DFT results

DFT-PBEsol predicts that Co2Ni3Pt2 (No. 160) has a total magnetic moment per atom of 0.84 Bohr magnetons per atom.
DFT-PBEsol gives F6LiRbSn(11-20) (No. 149) (10.8 Å film) a surface energy σ of 0.68 J/m².